Calculated properties

ZrTi7Se8 in Cm by PET-MAD-S 1.6 (machine-learned potential) -> mean atomic volume 18.0 A^3/atom
Pt3Te8 in R-3 by DFT-r2SCAN -> mean atomic volume 26.1 A^3/atom
Rh2CoSe6 in C2/m by DFT-PBEsol -> mean atomic volume 17.9 A^3/atom
FePtNi2 in I4/mmm by DFT-PBEsol -> mean atomic volume 11.9 A^3/atom